| compound | space group | case | method | result |
|---|---|---|---|---|
| ordered MoSi0.5Ge0.5 | Cmmm, #65 | at the lattice parameters of Ti2SiGe | OFR2 | DOS within ~0.2 eV of EF 0.910 states/eV per atom; mean Fermi velocity ⟨vF⟩ 4.501 10⁵ m/s |
| Os2N | P6_3/mmc, #194 | - | r2SCAN | DOS within ~0.2 eV of EF 0.643 states/eV per atom |